Computed values

r2SCAN on HSE06 geometries run on monoclinic zirconium(IV) oxide, N_O-Y_Zr complex, charge +3, spin 1/2, on the O site with 3 Zr at a mean 2.09 Å, about C1 symmetry, nucleus: Zr with 6 O at 2.07 to 2.20 Å and 1 N at 2.42 Å, 2.42 Å from the atom with the most spin (remark: the isotropic part lacks core polarization; in a test radical the isotropic part was over 25% off the all-electron value) finished: b(⁹¹Zr) (axial hf coupling, A∥ = a + 2b) = 0.77 MHz